| Compound | Space group | Functional | Remark | top zone-centre optical mode [cm-1] |
|---|---|---|---|---|
| YbNi$_{2}$Si$_{2}$ | I4/mmm | r²SCAN | without LO-TO splitting | 378 |